r2SCAN+rVV10 predicts that C20H18N4NiO6 (space group P-1) has a H–O nearest-neighbor distance of 0.97 Å, a N–H nearest-neighbor distance of 1.04 Å, a H–C nearest-neighbor distance of 1.07 Å, a C–O nearest-neighbor distance of 1.27 Å, a N–C nearest-neighbor distance of 1.32 Å and a shortest C–C distance of 1.39 Å.

r2SCAN gives Gd₅Ru₁₉P₁₂ (space group P6̄2m) a Ru–P nearest-neighbor distance of 2.26 Å, a Gd–P nearest-neighbor distance of 2.98 Å and a Gd–Ru nearest-neighbor distance of 3.03 Å.

r2SCAN+U+rVV10 gives K3AgMnCl6 (space group R-3c) a Mn–Cl nearest-neighbor distance of 2.54 Å, an Ag–Cl nearest-neighbor distance of 2.78 Å and a K–Cl nearest-neighbor distance of 3.15 Å.

r2SCAN predicts that Ti₃Pd₂Al₂ (space group R3̄m) has a Pd–Al nearest-neighbor distance of 2.64 Å and a Ti–Pd nearest-neighbor distance of 2.64 Å.

r2SCAN gives CuZn15 (space group P-6m2) a Cu–Zn nearest-neighbor distance of 2.64 Å and a shortest Zn–Zn distance of 2.65 Å.

r2SCAN predicts that In₈Ga₂Bi (space group C2/m) has an In–Ga nearest-neighbor distance of 2.88 Å and an In–Bi nearest-neighbor distance of 3.30 Å.

r2SCAN gives NiPdZn₂ (space group P4/mmm) a Ni–Zn nearest-neighbor distance of 2.57 Å and a Pd–Zn nearest-neighbor distance of 2.57 Å.

r2SCAN gives HfPdAg (space group C2/m) a Hf–Pd nearest-neighbor distance of 2.76 Å and a shortest Ag–Ag distance of 2.83 Å.